rev-vdW-DF2 run on CH2CH2I* on Ir(111) with C5H5 preadsorbed at 1.9 nm⁻², 1.61 nm² cell (remark: the layer has a lower arrangement that the search missed) finished: shortest bond from adsorbate C to surface Ir = 2.13 Å, shortest bond from adsorbate I to surface Ir = 2.66 Å, longest C-H bond length within the adsorbate = 1.11 Å, C-C bond length within the adsorbate = 1.50 Å, C-I bond length within the adsorbate = 2.22 Å